{"compound": "α-cristobalite SiO2(101) surface with 4.9 single silanol groups per nm²", "system": "C atom (in CHFeO2; bonded to H and 2 O) of the adsorbed product of the step O-Fe(C5H5)* + HCOOH → O-Fe(O2CH)* + CpH (earlier: FeCp2 binds at O-H and loses Cp as CpH), θ = 0.61 nm⁻²", "method": "r2SCAN ΔSCF on r2SCAN+rVV10 geometries", "remark": "not checked against measurements; the product may have lower forms; less sure, as electrons probably drifted into a level that the hole pulls down", "C 1s core-level binding energy shift ΔEB referenced to C coordinated by H and 2 O in the free HCOOH molecule [eV]": -1.54, "final-state effect on the C 1s BE shift, referenced to C bonded to H and 2 O in the gas-phase HCOOH molecule [eV]": -1.81}